Calculated properties

crystal  space group  method  remark  result
CuCdScS3  Cm  DFT (LDA)  -  calculated band gap 1.26 eV
full-Heusler MnRu2Sn  -  OFR2  not the ground state  net magnetic moment 0.77 μB/atom